Task: estimate the DFT (r2SCAN) result for tetragonal PbPd2Tb2 (P4/mbm).
Answer: ε2^inter(0.5 eV) 50, ε2^inter(0.75 eV) 48, ε2^inter(1 eV) 37, ε2^inter(1.25 eV) 22, ε2^inter(1.5 eV) 17 and ε2^inter(2 eV) 17